Calculated properties

r2SCAN+rVV10 gives the reaction Ge-Se + NH3 → Ge-NH2 + H-Se of one molecule with one Ge-Se bond in GeSe with an amorphous structure (molecular precursor state at one 93° Ge–Se–Ge bridge selected for a low transition state, bond to be broken 2.5 Å, 2 Se on the attacked Ge, 2 Ge on the leaving Se) (remark: a learned potential made the glass) a Ge(attacked)–Se(leaving) distance of 2.50 Å, an interatomic distance from the attacked Ge center to the N of the reacting molecule of 2.05 Å, a distance of the transferred hydrogen atom from the molecule's nitrogen atom of 1.03 Å and a distance between the leaving-group selenium and the transferring hydrogen of 3.29 Å. r2SCAN+rVV10 predicts that the reaction Ge-Se + H2 → Ge-H + H-Se of one molecule with one Ge-Se bond in amorphous GeSe2 (at one 2.36 Å bond picked as typical, with the attacked Ge bonded to 4 Se, and the leaving Se to 2 Ge at an angle of 102° to the bond, in the product) (remark: a learned potential made the glass) has a Ge(attacked)–Se(leaving) distance of 3.20 Å, a Ge–H distance (attacked atom to the molecule's attacking atom) of 1.53 Å, a distance between the attacking H of the molecule and the transferred H of 2.43 Å and a distance between the leaving-group selenium and the transferring hydrogen of 1.47 Å.